Calculated properties

- InAlO3 [Cm]: SevenNet-l3i5+D3(BJ) (machine-learned potential) energy of formation -2.2 eV/atom
- tetragonal O6 Pb2 Sn1 Zr1 [P4mm], under uniaxial strain of -3.6% in the [001] direction, other dimensions fixed: GGA-PBE hole mass (harmonic mean over directions) 0.637 m_e